Crystal, Method, Total magnetic moment per atom [μB per atom]
bcc tantalum, revPBE, 0.00